DFT results

Compound, Symmetry, System, Method, Remark, Result, lab value
IrNaS2, R-3m, -, PBEsol, -, effective mass of electrons 0.35 m0, -
ordered Sc2In0.5Al0.25Ga0.25, Imm2, -, LDA, -, D(E) averaged from about 0.4 eV below to about 0.4 eV above E_F 1.177 states/eV per atom, -
AuB2Ti2, Cmmm, -, PBEsol, -, bulk elastic modulus 210 GPa, -
β-O5V2, -, -1.2% biaxial strain parallel to (001), LDA, -, calculated energy band gap 1.5 eV, unstrained O5V2 (Pmmn): band gap = 2.23 eV
AlGa5P4Sb2, Pmm2, -, PBEsol, -, effective mass of electrons 0.11 m0, -
GaSnTi4, P-6m2, -, HSE06, -, bulk elastic modulus 131 GPa, -
In2Al3P4As, R3m, -, HSE06, -, calculated minimum direct band gap 1.787 eV; m_h* (harmonic average over directions) 0.289 m0, -
CsKTe, F-43m, -, PBEsol, -, calculated energy band gap 1.9 eV, -
MoSi2Ti3, P-3m1, -, PBEsol, -, intrinsic resistivity at 300 K 63 μΩ·cm, -
ordered LiVSe0.5S2.5, P1, -, PBEsol, doubtful: it relaxed to a cell whose proportions differ from the given one's by over 8%, effective mass of electrons 1.44 m0, -
C2TaZr, R3m, lattice parameters set to TaNbC2 values, r2SCAN, -, intrinsic resistivity at 300 K 43 μΩ·cm, -
Ti2S, P63/mmc, on the lattice of Hf2S, HSE12, -, D(E) averaged from about 0.2 eV below to about 0.2 eV above E_F 0.454 states/eV per atom, -
AlMoTaTi, Pmmm, -, r2SCAN, -, calculated energy band gap 0.0 eV, -
CaNP, P21/m, -, HSE06, -, formation enthalpy -0.9 eV/atom, -
Rb2OsO2F4, C2/m, +1.5% shear strain between [010] and [100], r2SCAN+D3(BJ)-ATM, -, calculated energy band gap 1.7 eV, -
Ca2PdIn, P4/mmm, -, TPSS, -, average volume per atom 25 Å3/atom, -